Calculated properties

Q: What does PBE0-D3(BJ)//ωB97X-D3(BJ) give for the gas-phase dissociative ionization e⁻ + ScHCl2 → ScHCl + Cl⁺ + 2 e⁻ (remark: not checked against measurements)?
A: The Eth (thermochemical, 0 K) is 18.13 eV.

Q: What does ωB97X-D3(BJ) give for gaseous Mo(N(SiH3)2)(OH)F4?
A: The electric dipole magnitude is 4.03 D.

Q: What does HSE06 give for Zr on Hf's site next to interstitial H in monoclinic HfO2 (P21/c) (net spin 1 μB at charge 0 and 0 μB at charge -1, in a metastable form at charge -1) (remark: one charge is never the lowest (negative U))?
A: The (0/-) level relative to the valence band maximum is 5.55 eV and the (0/-) level's depth below the conduction band minimum is 0.17 eV.

Task: estimate the r2SCAN with HSE06 band edges result for a Ta(B) center in cubic boron nitride (Δμi = 0 for all elements, relative to the elemental phases) (remark: not converged with the cell's size; not checked against measurements).
Answer: defect formation enthalpy with the Fermi energy at midgap 10.43 eV and q minimizing the formation energy E_f(q) at EF = Eg/2 above the VBM 1 e